an unsupported 8-cation-layer HfO2 (100) slab cleaved from the tetragonal P42/nmc phase (orientation referred to a 3.6 Å × 3.6 Å × 5.2 Å cell, in-plane strain ε_xx = ε_yy = -3%, uncovered faces) was studied in r²SCAN on r²SCAN+rVV10 geometries (remark: not checked against measurements; the film left that phase as it relaxed, and what it became depends on the search), where its (E_slab − N·E_bulk)/(2A), with E_bulk at the same strain as the slab equals 1.150 J m⁻², its formation energy from unstrained monoclinic (P21/c) bulk equals 538.0 meV per cation and its magnitude of the vacuum-level offset between the two faces equals 0.00 eV. a polar o-phase (Pca21) ZrO2 (101) film with 8 layers of metal ions and vacuum on both sides (polar axis along c, 2 H2O adsorbed on each surface per 37 Å² cell) was studied in r²SCAN+rVV10 (remark: not checked against measurements; includes the effect of the field from its faces' net charge; it may have no barrier to the lower form; only metastable), where its surface excess energy per unit area relative to the parent crystal and gaseous H2O at 0 K, averaged over both sides equals 0.583 J m⁻², its relative energy ΔE taking the bulk m-phase (P21/c) and isolated H2O at 0 K as zero equals 203.4 meV per cation and its energy relative to the most stable structure found for this film equals 107 meV per cation. a polar o-phase (Pca21) Hf0.5Zr0.5O2 (111) film with 4 layers of metal ions and vacuum on both sides (polar axis along c, alternating Hf and Zr planes, clean surfaces) was studied in LDA on r²SCAN+rVV10 geometries (remark: not checked against measurements; includes the effect of the field from its faces' net charge), where its surface excess energy per unit area relative to the parent crystal, averaged over both sides equals 1.563 J m⁻² and its energy with respect to the bulk monoclinic (P21/c) phase equals 596.7 meV per cation.